Relaxed structures from a DFT study of these cases:
- C on O's site with added H near the interface of amorphous Al2O3 on amorphous InGaZnO4
- C on O's site near the interface of amorphous Al2O3 on amorphous InGaZnO4

They can include metastable forms and reference structures, such as a clean host or a free molecule. Learned potentials proposed many of the starting structures, and made any amorphous part.

A periodic cell (Al52CGa20HIn20O157Zn20, net moment 1 μB), relaxed in r2SCAN:
271
Lattice="11 0 0 0 11 0 0 0 25.6374" pbc="T T T"
O 7.576 9.473 0.221
O 0.289 9.91 0.227
Ga 8.302 3.749 0.304
In 2.573 3.946 0.479
Zn 6.952 0.249 0.668
Zn 3.559 0.54 0.681
O 5.71 7.178 0.655
In 9.418 9.084 1.042
Ga 5.695 5.292 1.069
O 8.965 5.325 1.093
In 3.581 7.504 1.074
O 1.393 7.711 1.134
O 5.844 3.224 1.164
In 10.947 6.138 1.173
O 3.84 5.379 1.307
O 3.087 2.207 1.632
O 9.093 2.658 1.594
Zn 10.995 2.889 1.629
O 3.352 9.804 1.581
O 0.416 0.966 1.728
Zn 1.475 9.64 1.827
O 0.931 4.468 2.18
O 5.827 0.279 2.34
O 8.799 10.598 2.444
O 9.647 7.542 2.533
Ga 5.804 2.113 2.561
O 6.396 5.546 2.856
Zn 8.45 5.811 2.955
Ga 10.372 0.3 3.07
O 4.301 7.691 3.081
Ga 2.849 2.029 3.426
Zn 8.862 2.878 3.494
O 0.404 9.726 3.48
In 4.283 9.874 3.471
O 1.053 6.714 3.711
O 7.172 2.085 3.799
O 4.602 2.679 3.879
Zn 4.989 4.69 3.964
Ga 1.34 4.868 3.968
Ga 10.74 7.984 3.967
O 2.919 0.359 4.131
In 7.381 10.915 4.107
O 9.366 4.547 4.249
Zn 2.877 7.116 4.267
In 6.043 7.314 4.272
O 1.639 3 4.362
O 10.111 1.467 4.466
O 6.032 9.38 4.454
O 3.207 5.185 4.558
O 7.937 6.881 4.981
Zn 1.61 10.205 5.007
O 2.958 8.839 5.107
Ga 5.718 2.421 5.491
O 6.179 4.227 5.514
O 8.764 10.055 5.459
Zn 0.126 2.953 5.654
O 10.658 8.13 5.771
O 6.603 0.897 5.917
O 0.853 4.901 5.891
In 8.281 4.971 5.954
O 5.061 6.824 6.103
In 2.796 4.05 6.38
In 9.767 0.551 6.454
O 4.144 2.334 6.574
In 8.662 8.226 6.573
Zn 0.276 6.522 6.716
O 0.814 10.754 6.685
In 3.905 8.32 6.898
O 9.708 2.642 6.998
Zn 2.731 0.938 7.083
O 1.491 2.529 7.177
O 4.162 10.422 7.263
Zn 5.653 5.403 7.357
O 9.4 6.29 7.372
O 1.744 7.663 7.568
In 6.383 10.809 7.631
O 7.415 4.432 7.784
O 7.027 8.782 7.763
Ga 0.804 9.28 7.835
O 4.008 4.518 8.022
O 8.449 0.405 8.115
In 8.086 2.548 8.492
Ga 4.426 2.716 8.533
O 6.085 1.874 8.625
O 10.12 9.036 8.603
In 0.238 3.073 8.795
Zn 8.516 5.521 9.015
O 4.175 8.34 9.009
O 3.341 1.183 9.106
O 1.948 9.828 9.228
Ga 3.9 10.254 9.165
O 5.94 6.118 9.261
O 10.927 1.144 9.531
Zn 2.295 7.493 9.473
O 9.419 3.811 9.624
In 6.295 8.157 9.646
O 5.745 10.378 9.734
O 1.717 3.901 9.985
In 9.37 10.903 9.958
Zn 1.636 0.559 10.069
Ga 10.015 7.889 10.117
O 8.343 7.065 10.218
Ga 4.728 5.249 10.321
O 4.549 3.396 10.359
O 0.531 6.921 10.35
Zn 6.123 1.233 10.534
O 8.074 1.477 10.56
O 3.245 6.399 10.745
H 2.676 9.454 10.941
Ga 2.892 2.986 11.169
O 9.799 9.36 11.288
In 1.252 5.34 11.588
O 2.157 1.393 11.703
In 9.173 2.831 11.695
C 3.263 9.56 11.846
O 5.897 8.42 11.926
O 5.465 5.837 12.016
Zn 7.549 6.272 11.957
Ga 4.3 7.385 12.02
O 5.279 1.268 12.231
O 10.945 3.71 12.157
O 8.14 4.527 12.397
Zn 4.922 10.389 12.427
O 2.86 4.224 12.504
O 10.129 1.124 12.776
Ga 0.952 1.285 13.087
Ga 9.782 8.918 13.088
O 8.286 7.748 13.191
Ga 2.184 9.148 13.378
Zn 4.339 4.85 13.471
O 3.3 7.314 13.509
O 0.501 8.235 13.471
Ga 5.962 2.058 13.699
O 0.635 5.578 13.665
O 7.811 2.203 13.793
Ga 6.676 8.436 13.75
Al 0.009 3.981 13.911
O 6.213 10.191 14.032
O 1.393 10.78 14.025
O 5.893 3.856 14.052
Al 7.779 4.078 14.066
O 1.021 2.614 14.335
O 9.459 9.917 14.57
Al 0.627 6.939 14.692
In 9.317 1.044 14.788
O 9.485 3.864 14.838
O 7.478 5.592 15.038
O 3.039 9.209 15.118
O 5.733 7.618 15.21
Al 3.649 7.506 15.327
O 5.321 1.451 15.37
O 4.141 5.692 15.367
O 10.188 7.208 15.648
Al 1.912 10.437 15.721
Al 6.175 10.923 15.651
O 3.08 3.401 15.849
Al 5.844 5.67 15.831
O 1.982 6.756 15.754
Al 9.811 8.965 16.036
Al 1.399 2.527 16.104
Al 2.485 5.049 16.129
Al 8.616 6.484 16.105
O 7.82 0.273 16.211
O 2.253 1.01 16.329
O 10.536 1.869 16.412
Al 4.599 2.747 16.428
O 0.703 4.261 16.362
O 8.176 8.258 16.365
O 0.419 9.666 16.422
Al 9.849 3.568 16.672
O 5.752 4.089 16.795
O 5.51 9.759 16.784
Al 6.497 8.228 16.928
O 8.077 2.762 17.21
O 8.91 5.109 17.21
O 3.973 7.674 17.296
O 6.665 6.404 17.352
Al 7.29 4.257 17.638
O 2.701 10.152 17.698
Al 7.904 1.114 17.768
O 4.297 1.918 17.942
O 2.595 5.219 17.894
Al 4.18 9.322 17.854
O 1.528 2.541 18.115
Al 0.955 9.566 18.129
Al 2.627 1.049 18.171
Al 2.756 6.886 18.352
O 10.277 3.472 18.526
Al 1.13 4.316 18.518
O 1.376 7.93 18.576
O 10.187 9.072 18.628
O 6.487 0.517 18.651
Al 10.886 1.784 18.724
O 6.738 8.502 18.712
O 9.325 0.791 18.76
O 0.858 0.19 18.877
O 0.091 5.737 18.853
Al 7.196 6.784 19.138
Al 9.45 5.022 19.221
O 7.456 4.71 19.336
O 8.928 6.811 19.34
Al 10.686 7.413 19.286
Al 5.117 1.494 19.482
O 4.549 9.342 19.637
Al 9.476 10.292 19.687
Al 6.381 9.962 19.798
O 3.34 0.867 19.904
O 3.464 6.759 19.968
O 1.842 4.264 20.311
O 5.949 6.38 20.341
O 0.427 1.898 20.506
O 5.986 2.786 20.458
O 7.985 10.173 20.529
Al 0.965 0.183 20.759
Al 6.149 4.612 20.777
Al 4.85 7.756 20.753
O 5.571 0.338 20.891
O 2.053 9.74 20.859
O 9.772 4.696 20.952
Al 2.94 5.462 21.034
O 0.108 7.445 21.011
Al 3.749 10.445 20.965
O 10.428 10.369 21.124
Al 1.307 3.024 21.456
O 6.206 8.762 21.47
O 4.372 4.562 21.615
Al 6.597 1.646 21.82
Al 0.071 5.76 21.822
Al 1.664 8.153 21.778
O 3.624 8.269 22.015
O 1.847 6.276 22.164
Al 7.589 9.605 22.152
O 8.262 2.331 22.25
O 7.183 4.847 22.296
Al 8.863 4.183 22.388
O 2.691 2.451 22.484
O 1.007 0.432 22.573
O 0.465 3.989 22.642
O 3.87 10.932 22.771
Al 4.142 3.365 22.902
Al 10.605 10.223 22.901
O 6.99 0.095 23.023
O 9.055 9.066 23.013
O 5.61 2.395 23.124
O 9.796 5.923 23.104
Al 2.476 0.861 23.316
O 0.758 8.826 23.281
O 5.026 6.432 23.596
Al 4.149 7.905 23.635
Al 6.579 5.752 23.702
Al 5.35 10.823 23.75
Al 9.285 7.446 23.769
Al 8.703 1.713 23.87
O 9.994 0.525 24.203
O 9.316 3.534 24.198
O 7.583 7.152 24.195
Al 0.098 3.947 24.328
O 5.364 9.117 24.257
O 4.058 3.476 24.672
O 2.834 8.038 24.768
O 2.16 0.548 24.979
Al 5.714 2.646 25.012
Al 1.05 8.378 25.014
O 6.696 4.599 25.088
O 5.202 0.811 25.232
O 7.503 1.952 25.18
O 0.993 5.158 25.218
O 10.266 7.654 25.24
Al 6.565 8.213 25.201
O 0.59 2.584 25.336
Al 0.449 0.747 25.496

A periodic cell (Al52CGa20HIn20O157Zn20, net moment 1 μB), relaxed in r2SCAN:
271
Lattice="11 0 0 0 11 0 0 0 25.6374" pbc="T T T"
O 7.578 9.48 0.226
Ga 8.293 3.764 0.325
O 0.287 9.922 0.253
In 2.567 3.951 0.486
Zn 6.954 0.258 0.668
Zn 3.553 0.542 0.67
O 5.699 7.196 0.673
Ga 5.691 5.304 1.073
O 8.952 5.343 1.115
In 3.561 7.5 1.095
O 1.381 7.72 1.145
In 9.417 9.09 1.061
O 5.861 3.224 1.175
In 10.936 6.147 1.172
O 3.837 5.377 1.315
O 3.089 2.211 1.623
O 9.082 2.667 1.608
O 3.351 9.806 1.567
Zn 10.988 2.901 1.655
O 0.412 0.978 1.751
Zn 1.476 9.642 1.858
O 0.916 4.491 2.196
O 5.84 0.289 2.338
O 9.678 7.551 2.549
O 8.811 10.605 2.458
Ga 5.81 2.116 2.577
O 6.376 5.545 2.858
Zn 8.449 5.826 2.986
Ga 10.384 0.29 3.101
O 4.247 7.694 3.107
Ga 2.845 2.026 3.416
Zn 8.856 2.863 3.509
O 0.436 9.737 3.53
In 4.282 9.874 3.457
O 1.09 6.734 3.774
O 7.16 2.079 3.85
O 4.595 2.67 3.888
Zn 4.961 4.684 3.959
Ga 1.338 4.879 3.989
Ga 10.765 7.994 3.993
O 2.913 0.349 4.093
In 7.376 10.904 4.123
O 1.637 2.999 4.349
O 9.359 4.532 4.259
In 6.019 7.305 4.258
Zn 2.897 7.135 4.397
O 6.033 9.365 4.414
O 10.103 1.459 4.493
O 3.196 5.178 4.59
O 7.923 6.855 4.945
Zn 1.644 10.265 5.083
O 3.002 8.896 5.199
O 8.783 10.031 5.421
Ga 5.731 2.406 5.494
O 6.157 4.229 5.5
Zn 0.136 2.892 5.651
O 10.633 8.084 5.798
O 6.522 0.826 5.94
O 0.828 4.853 5.917
In 8.263 4.952 5.952
O 5.03 6.86 6.084
In 2.782 4.009 6.39
In 9.755 0.496 6.48
In 8.633 8.209 6.542
O 4.183 2.331 6.624
Zn 0.228 6.471 6.74
O 0.762 10.696 6.744
In 3.927 8.367 6.983
O 9.746 2.579 7.052
O 1.505 2.448 7.165
Zn 2.816 0.957 7.335
Zn 5.651 5.43 7.301
O 9.329 6.268 7.384
O 1.727 7.603 7.587
O 7.396 4.329 7.748
O 6.982 8.775 7.68
O 4.054 10.44 7.684
In 6.293 10.806 7.717
Ga 0.785 9.213 7.867
O 4.009 4.581 7.984
O 8.442 0.369 8.143
In 8.084 2.503 8.528
Ga 4.533 2.826 8.525
O 10.097 9 8.636
O 6.08 1.808 8.674
In 0.21 3.027 8.764
Zn 8.412 5.491 9.027
O 4.28 8.105 9.021
O 6.109 6.079 9.21
O 3.247 1.618 9.348
O 1.899 9.699 9.312
Zn 2.217 7.34 9.476
O 9.403 3.801 9.645
In 6.446 8.123 9.614
O 10.957 1.165 9.704
Ga 3.903 9.839 9.657
O 5.864 10.262 9.809
O 1.649 3.915 9.943
Zn 1.687 0.476 9.968
In 9.372 10.893 9.99
Ga 10.033 7.873 10.159
O 4.744 3.526 10.325
Ga 4.821 5.353 10.299
O 8.347 7.077 10.253
O 0.484 6.822 10.382
Zn 6.127 1.16 10.577
O 8.069 1.469 10.594
O 3.225 6.303 10.723
Ga 3.003 2.988 10.877
O 9.801 9.353 11.311
In 1.247 5.22 11.604
C 3.449 9.514 11.613
O 2.195 1.356 11.732
In 9.185 2.848 11.7
Ga 4.195 7.531 11.891
O 5.478 5.993 11.983
Zn 7.562 6.304 12.005
O 5.889 8.529 12.034
H 2.938 0.82 12.077
O 5.18 1.286 12.238
O 10.99 3.574 12.29
O 2.911 4.07 12.39
O 8.163 4.552 12.396
Zn 5.021 10.367 12.546
O 10.046 1.045 12.779
Ga 0.829 1.297 13.066
Ga 9.812 8.961 13.117
O 8.312 7.772 13.23
Ga 2.317 9.146 13.231
Zn 4.327 4.897 13.339
O 0.564 8.295 13.406
O 3.282 7.351 13.465
O 0.639 5.585 13.625
Ga 5.905 2.103 13.686
O 7.757 2.207 13.774
Ga 6.692 8.448 13.787
O 1.524 10.789 13.873
O 5.874 3.909 14.002
Al 7.767 4.077 14.048
Al 0.072 3.988 14.08
O 6.293 10.225 14.099
O 1.015 2.518 14.36
Al 0.671 6.988 14.611
O 9.492 9.944 14.618
In 9.264 1.075 14.808
O 9.444 3.805 14.844
O 7.488 5.596 15.027
O 3.115 9.248 15.054
O 5.743 7.614 15.225
O 4.124 5.7 15.303
Al 3.651 7.52 15.286
O 5.308 1.478 15.368
O 10.225 7.239 15.582
Al 1.943 10.449 15.602
O 1.986 6.79 15.722
Al 6.181 10.964 15.696
O 3.073 3.411 15.844
Al 5.828 5.679 15.782
Al 8.666 6.498 16.038
Al 1.419 2.525 16.104
O 0.669 4.276 16.087
Al 2.463 5.066 16.075
Al 9.851 8.973 16.073
O 7.82 0.335 16.247
O 2.25 0.991 16.312
Al 4.593 2.773 16.424
O 8.203 8.242 16.368
O 0.492 9.668 16.362
O 10.531 1.88 16.48
Al 9.825 3.585 16.672
O 5.748 4.107 16.761
O 5.538 9.758 16.796
Al 6.518 8.214 16.926
O 8.941 5.16 17.193
O 8.075 2.83 17.25
O 3.963 7.673 17.281
O 6.649 6.381 17.36
Al 7.279 4.355 17.614
O 2.749 10.171 17.721
Al 7.899 1.178 17.798
O 2.526 5.226 17.85
O 4.299 1.94 17.936
Al 4.204 9.311 17.853
Al 2.64 1.05 18.15
O 1.546 2.587 18.064
Al 1.006 9.595 18.074
Al 2.742 6.889 18.33
O 10.325 3.525 18.503
O 10.191 9.107 18.542
Al 10.889 1.799 18.643
Al 1.159 4.319 18.636
O 1.379 7.958 18.562
O 6.484 0.544 18.654
O 6.74 8.503 18.709
O 0.872 0.214 18.831
O 9.323 0.828 18.771
O 0.122 5.761 18.893
Al 7.206 6.792 19.144
Al 9.461 5.059 19.214
O 7.472 4.753 19.332
O 8.945 6.848 19.334
Al 10.7 7.452 19.273
Al 5.118 1.523 19.481
O 4.558 9.351 19.642
Al 9.483 10.306 19.654
Al 6.384 9.973 19.793
O 3.337 0.902 19.9
O 3.462 6.751 19.946
O 1.878 4.253 20.344
O 0.448 1.926 20.45
O 5.953 6.397 20.352
O 5.996 2.81 20.459
O 7.996 10.174 20.51
Al 0.976 0.21 20.719
Al 4.847 7.771 20.749
Al 6.16 4.633 20.787
O 5.571 0.359 20.886
O 9.774 4.72 20.945
O 2.07 9.767 20.857
O 0.109 7.492 21.005
Al 3.759 10.482 20.952
Al 2.951 5.484 21.057
O 10.447 10.375 21.085
Al 1.299 3.011 21.478
O 6.204 8.782 21.468
O 4.381 4.583 21.634
Al 6.603 1.665 21.825
Al 0.057 5.796 21.813
Al 1.666 8.183 21.779
O 3.616 8.245 22.018
Al 7.594 9.621 22.14
O 1.826 6.287 22.158
O 8.272 2.347 22.257
O 7.193 4.863 22.303
Al 8.877 4.203 22.393
O 1 0.482 22.535
O 2.695 2.469 22.502
O 0.434 3.982 22.643
O 3.868 10.939 22.764
Al 4.147 3.381 22.917
Al 10.612 10.252 22.876
O 6.986 0.105 23.012
O 9.063 9.087 22.997
O 5.616 2.41 23.129
O 9.788 5.951 23.094
Al 2.47 0.866 23.308
O 0.77 8.868 23.284
O 5.026 6.437 23.618
Al 4.143 7.906 23.647
Al 6.583 5.763 23.712
Al 5.35 10.827 23.745
Al 9.278 7.472 23.77
Al 8.714 1.736 23.88
O 10.005 0.541 24.197
O 9.312 3.555 24.215
O 7.58 7.17 24.202
Al 0.098 3.946 24.338
O 5.357 9.124 24.259
O 4.063 3.485 24.685
O 2.824 8.037 24.776
O 2.146 0.548 24.968
Al 5.716 2.648 25.021
Al 1.046 8.402 25.023
O 6.695 4.612 25.099
O 5.199 0.816 25.227
O 7.506 1.956 25.182
O 0.989 5.162 25.221
O 10.266 7.673 25.235
Al 6.555 8.224 25.213
O 0.586 2.591 25.357
Al 0.446 0.754 25.516

A periodic cell (Al52CGa20HIn20O157Zn20, net moment 1 μB), relaxed in r2SCAN:
271
Lattice="11 0 0 0 11 0 0 0 25.6374" pbc="T T T"
O 7.59 9.478 0.232
Ga 8.3 3.762 0.328
O 0.297 9.921 0.257
In 2.576 3.954 0.484
Zn 6.955 0.254 0.663
Zn 3.565 0.538 0.674
O 5.71 7.188 0.675
Ga 5.702 5.3 1.088
O 8.956 5.342 1.118
In 3.572 7.498 1.101
O 1.39 7.718 1.144
In 9.427 9.087 1.075
O 5.879 3.222 1.183
In 10.94 6.148 1.168
O 3.847 5.375 1.32
O 3.095 2.212 1.612
O 9.095 2.665 1.607
O 3.373 9.792 1.561
Zn 0.001 2.901 1.656
O 0.425 0.979 1.754
Zn 1.497 9.639 1.857
O 0.926 4.497 2.188
O 5.848 0.285 2.33
O 8.833 10.593 2.479
Ga 5.836 2.108 2.584
O 9.686 7.543 2.564
O 6.39 5.54 2.877
Zn 8.458 5.821 2.994
Ga 10.407 0.289 3.109
O 4.269 7.686 3.116
Ga 2.854 2.023 3.405
In 4.324 9.869 3.447
Zn 8.863 2.853 3.508
O 0.455 9.731 3.528
O 1.117 6.743 3.766
O 7.179 2.059 3.86
O 4.604 2.665 3.878
Zn 4.982 4.67 3.976
Ga 1.371 4.886 3.971
Ga 10.786 7.991 3.998
O 2.933 0.336 4.056
In 7.409 10.898 4.148
O 1.65 3.002 4.332
O 9.356 4.523 4.264
In 6.023 7.29 4.302
Zn 2.917 7.141 4.404
O 6.081 9.344 4.383
O 10.12 1.455 4.498
O 3.218 5.181 4.597
O 7.927 6.846 4.992
Zn 1.681 10.253 5.058
O 3.041 8.895 5.212
Ga 5.682 2.376 5.508
O 6.152 4.19 5.534
O 8.809 10.052 5.477
Zn 0.103 2.933 5.614
O 10.664 8.095 5.808
O 6.441 0.777 5.915
O 0.831 4.866 5.88
In 8.27 4.933 5.968
O 5.03 6.85 6.138
In 2.765 4 6.383
In 9.801 0.523 6.522
O 4.116 2.296 6.603
In 8.658 8.214 6.574
Zn 0.257 6.466 6.739
O 0.825 10.7 6.733
O 9.681 2.622 7.006
In 3.894 8.338 7.029
O 1.442 2.475 7.129
Zn 2.702 0.919 7.336
Zn 5.637 5.389 7.331
O 9.371 6.254 7.388
O 1.748 7.586 7.596
O 6.963 8.761 7.689
O 4.049 10.418 7.697
In 6.273 10.792 7.717
O 7.393 4.377 7.785
Ga 0.765 9.188 7.828
O 3.99 4.537 8.007
O 8.381 0.377 8.113
In 8.065 2.515 8.504
Ga 4.437 2.753 8.515
O 6.049 1.818 8.636
O 10.053 8.967 8.565
In 0.205 3.016 8.758
Zn 8.49 5.474 9.024
O 4.232 8.164 9.109
O 3.177 1.517 9.269
O 6.011 6.051 9.265
O 1.833 9.632 9.321
O 10.894 1.042 9.395
Zn 2.215 7.457 9.55
O 9.406 3.778 9.645
In 6.384 8.085 9.584
Ga 3.876 9.941 9.641
O 1.635 3.964 9.9
O 5.875 10.26 9.882
In 9.3 10.895 9.956
Zn 1.567 0.391 10.055
Ga 10.005 7.876 10.112
O 8.324 7.054 10.23
O 4.642 3.408 10.346
Ga 4.75 5.236 10.307
O 0.476 6.864 10.386
Zn 6.093 1.272 10.536
O 8.05 1.493 10.576
O 3.252 6.359 10.781
Ga 2.863 2.901 10.895
O 9.758 9.354 11.266
O 1.923 1.467 11.58
In 1.225 5.245 11.582
C 3.332 9.985 11.619
In 9.171 2.833 11.717
H 3.252 0.048 11.883
O 5.502 5.778 12.037
Zn 7.592 6.248 11.971
Ga 4.334 7.23 12.07
O 5.806 8.408 12.1
O 5.306 1.181 12.262
O 10.888 3.733 12.282
O 2.87 4.079 12.36
O 8.084 4.49 12.403
Zn 5.31 10.28 12.392
O 10.066 1.072 12.766
Ga 0.881 1.308 13.04
Ga 9.826 8.948 13.071
O 8.326 7.733 13.188
Ga 2.327 9.223 13.209
Zn 4.283 4.637 13.428
O 0.578 8.306 13.359
O 3.241 7.476 13.452
Ga 5.975 1.995 13.729
O 0.76 5.594 13.658
O 7.812 2.187 13.839
Ga 6.751 8.383 13.861
O 1.468 10.794 13.913
O 5.865 3.789 14.064
Al 0.057 4.035 14.06
Al 7.747 4.057 14.077
O 6.39 10.171 14.108
O 0.979 2.554 14.336
Al 0.705 7.024 14.591
O 9.483 9.91 14.578
In 9.328 1.035 14.802
O 9.442 3.915 14.857
O 7.435 5.597 15.024
O 3.128 9.291 15.059
O 5.725 7.609 15.25
O 4.108 5.716 15.253
Al 3.641 7.559 15.301
O 5.335 1.417 15.403
O 10.231 7.233 15.534
Al 1.935 10.461 15.62
O 1.992 6.831 15.74
Al 6.234 10.918 15.71
O 3.083 3.422 15.808
Al 5.794 5.701 15.822
Al 8.687 6.462 15.986
Al 9.842 8.958 16.04
Al 1.406 2.542 16.081
O 0.679 4.29 16.119
Al 2.449 5.082 16.06
O 7.871 0.297 16.263
O 2.238 1.013 16.309
O 8.195 8.204 16.331
O 10.521 1.898 16.45
Al 4.599 2.759 16.409
O 0.468 9.67 16.366
Al 9.816 3.599 16.669
O 5.725 4.116 16.774
O 5.557 9.738 16.809
Al 6.529 8.197 16.96
O 8.06 2.836 17.235
O 8.923 5.172 17.194
O 3.962 7.682 17.278
O 6.613 6.379 17.393
Al 7.265 4.36 17.623
O 2.737 10.178 17.702
Al 7.912 1.182 17.794
O 2.539 5.234 17.837
Al 4.197 9.323 17.847
O 4.292 1.947 17.93
Al 2.633 1.063 18.146
O 1.539 2.595 18.062
Al 0.989 9.599 18.079
Al 2.741 6.896 18.328
O 10.313 3.528 18.499
O 6.489 0.551 18.644
Al 1.162 4.331 18.613
O 1.379 7.965 18.564
O 10.189 9.109 18.563
Al 10.894 1.814 18.669
O 6.775 8.506 18.725
O 0.873 0.221 18.834
O 9.331 0.844 18.779
O 0.121 5.766 18.879
Al 9.464 5.06 19.222
Al 7.213 6.788 19.166
O 7.474 4.753 19.34
Al 10.7 7.454 19.283
O 8.95 6.844 19.355
Al 5.12 1.528 19.473
O 4.564 9.354 19.631
Al 9.486 10.319 19.663
Al 6.391 9.979 19.794
O 3.337 0.903 19.893
O 3.467 6.757 19.942
O 1.881 4.263 20.332
O 5.956 6.399 20.365
O 0.456 1.931 20.459
O 5.998 2.811 20.457
O 7.998 10.197 20.519
Al 0.985 0.211 20.726
Al 4.851 7.775 20.75
Al 6.16 4.632 20.795
O 5.57 0.363 20.878
O 9.786 4.716 20.95
O 2.078 9.768 20.855
Al 3.767 10.487 20.949
O 0.12 7.488 21.009
Al 2.958 5.488 21.052
O 10.454 10.381 21.091
Al 1.313 3.022 21.475
O 6.209 8.791 21.462
O 4.384 4.583 21.631
Al 6.606 1.665 21.825
Al 0.068 5.795 21.822
Al 1.675 8.184 21.783
O 3.624 8.247 22.02
Al 7.598 9.625 22.143
O 1.839 6.289 22.16
O 8.277 2.346 22.257
O 7.198 4.863 22.307
Al 8.881 4.203 22.395
O 1.011 0.48 22.539
O 2.704 2.47 22.499
O 0.453 3.991 22.645
O 3.875 10.941 22.762
Al 4.155 3.385 22.919
Al 10.619 10.253 22.881
O 6.986 0.107 23.01
O 9.067 9.087 22.997
O 5.624 2.417 23.128
O 9.794 5.953 23.096
Al 2.48 0.869 23.311
O 0.776 8.867 23.287
O 5.032 6.433 23.615
Al 4.151 7.902 23.649
Al 6.589 5.762 23.718
Al 5.354 10.824 23.747
Al 9.283 7.474 23.773
Al 8.723 1.738 23.88
O 10.013 0.54 24.197
O 9.322 3.555 24.212
O 7.586 7.17 24.204
Al 0.107 3.944 24.338
O 5.367 9.121 24.262
O 4.073 3.488 24.686
O 2.833 8.034 24.777
O 2.157 0.545 24.97
Al 5.726 2.652 25.023
Al 1.055 8.401 25.026
O 6.702 4.609 25.102
O 5.206 0.818 25.224
O 7.515 1.956 25.181
O 0.996 5.163 25.218
O 10.27 7.675 25.24
Al 6.565 8.223 25.22
O 0.593 2.588 25.355
Al 0.457 0.752 25.52
